First-principles data

r²SCAN predicts that interstitial O in a stack of amorphous Al2O3 between W(110) electrodes (1.5 Å from the electrode's outer plane at interface 2, 8.8×10¹³ per cm²) (remark: one site in one model; only its sign was checked against measurements) has a ΔΦ_B,n (> 0 when the effective work function increases) of 0.18 eV.
CCSD(T)//ωB97X-D3(BJ) predicts that the gas-phase dissociation CF3OCF=CF2 → CF3OCFCF + F (parent molecule: perfluoro(methyl vinyl ether)) (remark: not checked against measurements) has a bond dissociation energy at 0 K of 5.44 eV.
ωB97M-V without VV10//ωB97X-D3(BJ) gives gaseous HfCl3(StBu) (name: (tert-butanethiolato)trichlorohafnium) (remark: not checked against measurements) a mean static electronic polarizability ⟨α⟩ of 22.7 Å^3.
rev-vdW-DF2 gives adsorbed N2O on clean TiN(100) (coverage 0.86 per nm², reacted: split into N2 (on Ti) and O (on Ti), 1 N-O bond opened) (remark: the same calculation in r2SCAN+rVV10 missed its lab check; other products may be lower) an energy change on reactive adsorption of the gas-phase molecule (negative if exothermic) of -3.81 eV.
PBE0-D3(BJ)//ωB97X-D3(BJ) gives the gas-phase ion-pair formation e⁻ + MeSO3H → SO2(OH)⁻ + CH3⁺ + e⁻ (parent molecule: methanesulfonic acid) (remark: not checked against measurements) a thermochemical reaction threshold ΔE(0 K) of 10.14 eV.
ωB97M-V//ωB97X-D3(BJ) gives the gas-phase dissociative ionization e⁻ + Zr(SH) → Zr + SH⁺ + 2 e⁻ (remark: not checked against measurements; a ground state's spin is unsure; an atom's spin-orbit lowering may be too small; the neutral has a lower form) a thermochemical reaction threshold ΔE(0 K) of 13.80 eV.
r²SCAN + harmonic transition-state theory gives a vacant O site near the interface of orthorhombic-phase HfO2(100) on amorphous SiO2 (0.7 Å into the orthorhombic HfO2 from interface 1, total charge +1, reaction: H in the O vacancy → the vacancy + H on a nearby anion) (remark: one path at one site in one model; only H's modes are counted; no tunnelling; not checked against measurements) a forward H/D kinetic isotope effect at 125 °C of 0.9, a forward H/D kinetic isotope effect at 400 °C of 1.1, a reverse-rate isotope ratio, H over D, at T = 125 °C of 2.2 and a reverse-rate isotope ratio, H over D, at T = 400 °C of 1.8.
a mean-field microkinetic model on optB88-vdW//rev-vdW-DF2 (worse than guessing on published processes) gives thermal ALD of TiAl on Al-terminated γ-TiAl(110) from Ti(C6H6)2, then AlCl3, then H2 (doses: 10 Pa for 2 s then 100 Pa for 10 s then 100 Pa for 10 s, with 5 s purges) (remark: this model missed its lab check; the model has no sink for the precursor's carbon, so any that stays limits growth; saturation is unsure, as dense layers rebuild the surface; no growth of TiAl, with solid TiC favoured; that may be false, as this functional puts deposition too far uphill; not yet steady; the lack of growth may be false, as a ligand can't leave in the model) a net areal density of Al atoms added per cycle at 200 °C of -0.017 atoms/nm² and a net areal density of Ti atoms added per cycle at 200 °C of -0.017 atoms/nm².
r²SCAN+rVV10 on rescaled rev-vdW-DF2 geometries predicts that W in place of one Ti atom 0.2 Å below the Si/Ti-terminated Ti5Si3(0001) surface (remark: the same calculation in rev-vdW-DF2 missed its lab check on pure metals; the slab may have a lower magnetic state) has a substitution energy E_sub (W on the Ti site, elemental solid reference states) of 1.07 eV and an energy change on moving the impurity to this site from an equivalent site 5.1 Å below the surface of -0.05 eV.
LDA gives B+Y co-substituted AlN in the zinc blende structure (cation site fractions: B 16.7%, Y 16.7%) (0 GPa, Al32B8Y8N48 quasirandom supercell, single configuration) (remark: not checked against measurements) a lattice constant a of 4.380 Å.
rev-vdW-DF2 predicts that solid Cu(C5H2F7N2)2 (C5H2F7N2 has SMILES N=C(C(F)=C([NH-])C(F)(F)F)C(F)(F)F) (molecular solid crystallizing in P21/c, primitive cell containing 2 formula units) (remark: this method missed its lab check on differences between like compounds; this functional's sublimation energies depend on the pseudopotentials) has a magnitude of the static lattice energy (vibrations neglected) of 123.0 kJ mol⁻¹, a ΔH_sub(298 K) of 118.8 kJ mol⁻¹, a crystal dissociation energy into unrelaxed monomers of 135.7 kJ mol⁻¹ and a single-molecule energy change on optimisation in vacuo from the solid-state geometry of -12.7 kJ mol⁻¹.
HSE06 (partly with r²SCAN force constants) + T-matrix and Boltzmann transport gives a substitutional titanium atom in diamond (carbon) (uncharged defects, concentration 1×10^20 cm^-3) (remark: the same calculation in r2SCAN missed its lab check; from a small supercell, whose images affect the defect strongly) a phonon thermal conductivity at 300 K with the defect's mass mismatch but unchanged force constants of 815 W m-1 K-1 and a phonon thermal conductivity at 300 K with defect-induced force-constant changes but no mass difference of 907 W m-1 K-1.
optB88-vdW//rev-vdW-DF2 gives the dissociation of adsorbed CCHCH(O)CH2CC into adsorbed CCCH2CH(O)CC and H on W(110) (remark: not checked against measurements) an energy of reaction with all species adsorbed separately of -0.11 eV.
HSE06 ΔSCF on r²SCAN geometries gives a defect pair of substitutional zinc on the gallium site and interstitial hydrogen in β-gallia (charge 0, on the Ga site with 4 O at 1.84 to 1.87 Å, atom: O with 1 H at 1.03 Å, 2 Ga at 1.90 to 2.03 Å and 1 Zn at 2.05 Å, 1.0 Å from the defect) (remark: such values missed their lab check) an O 1s core-level shift relative to the same site in the perfect crystal of 1.36 eV and an O 1s core-level binding energy shift relative to the average over O sites in the perfect crystal of 1.49 eV.
HSE06-D3(BJ)//r²SCAN+rVV10 gives the reaction Zr* + 4 F* + 2 CH3OH(g) → Zr vacancy + ZrF2(OCH3)2(g) + 2 HF(g) at a top Zr atom (originally bonded to 6 F) on β-ZrF4(100) (1.54 nm² cell) (remark: r2SCAN+rVV10 missed its lab check on which materials etch) a ΔE_overall per atom removed of 3.83 eV.
rev-vdW-DF2 gives an ordered monolayer of the alkyne C14H26 (R-C≡CH → RCC* + ½ H2, R = dodecyl) on clean cobalt (0001) surface (Γ = 5.44 molecules nm⁻², 2/cell) (remark: not checked against measurements) an average reaction energy per adsorbate (uncoated surface and gas as reference, negative = favourable) of -2.88 eV, a monolayer formation energy per unit area from the uncoated surface and the gas (negative if favourable) of -15.7 eV/nm² and a work function of the bare surface of 5.23 eV.
r²SCAN on r²SCAN+rVV10 geometries gives the 5-cation-layer CeO2(111) slab (fluorite, Fm-3m) in vacuum (H2O adsorbed on both faces, 3 per 51 Å² on each) (remark: not checked against measurements) an energy relative to the bulk cubic (fluorite, Fm-3m) phase and free H2O at 0 K of 63.3 meV per cation.
optB88-vdW//r²SCAN+rVV10 predicts that the reaction SiMe2(C2H4CF3)(NMe2) → SiMe2(C2H4CF3)* + NMe2* (SiMe2(C2H4CF3)(NMe2) = (dimethylamino)dimethyl(3,3,3-trifluoropropyl)silane) on pristine Ru(0001) (cell footprint 1.01 nm²) (remark: r2SCAN+rVV10 missed its lab check on barriers; crowded by its periodic images) has a surface reaction barrier starting from the adsorbed state of 1.18 eV and a transition-state energy referenced to the reactants at infinite separation of -0.18 eV.
r²SCAN predicts that a free-standing 0.96 nm diameter [2-1-10] nanowire of hexagonal osmium [P63/mmc] (14 atoms per unit cell) has a bond deficit of the ideal cut normalised to the bulk bond count (r_cut = 3.21 Å) of 25 % and a fraction of atoms with CN < CN_bulk in the ideal bulk-truncated structure of 71 %.
r²SCAN molecular dynamics gives the recoil ejection of S from the surface of WS2 in the monolayer limit (outermost S atom with 3 S-W bonds to the surface, recoil along the outward surface normal, 1.39 nm² cell, 0 K) (remark: not checked against measurements) a recoil energy threshold of 6.45 eV and a threshold recoil energy divided by the unrelaxed removal energy of 1.03.
r²SCAN+rVV10 predicts that the etch step (*O)3SnF + HCl(g) → (*O)2SnClF···*OH (HCl adding across the Sn-O back bond; Sn in place of the reacting Si atom) on α-cristobalite SiO2(101) with 4.9 single silanols per nm² (1.63 nm² cell) (remark: charges from the smooth valence density) has a transition-state Bader charge summed over all atoms of the incoming gas of 0.03 e and a summed Bader partial charge of the atoms supplied by the gas (after reaction, before product desorption) of 0.15 e.
optB88-vdW//rev-vdW-DF2 gives SiH3N(C(CH3)(NCH(CH3)2))(CH(CH3)2) on the Ni/Si-terminated NiSi(111) surface (remark: the same calculation in rev-vdW-DF2 missed its lab check) an adsorption energy (negative values indicate binding) of -1.49 eV and a reaction energy of formation from gaseous CH4, NH3, SiH4 and H2 of 4.88 eV.
r²SCAN+rVV10 predicts that rocksalt-structured ZnO with substitutional Cd at a cation fraction of 25% (0 GPa, Zn36Cd12O48 quasirandom supercell, single configuration) (remark: this method missed its lab check) has a total energy relative to the wurtzite structure of 111.3 meV per formula unit.
r²SCAN+rVV10 gives the reaction N-H* + SiH4 → N-SiH3* + H2 (first ligand exchange) on β-Si3N4(0001) with 6.0 NH2 and 6.0 NH per nm² (1.50 nm² cell) (remark: this method missed its lab check on barriers) a barrier height referenced to the adsorbed state of 1.45 eV, an apparent barrier referenced to separated reactants of 1.22 eV, a backward barrier from the adsorbed products of 1.85 eV and an effective energy barrier including the desorption step (largest climb from any state to any later state) of 1.45 eV.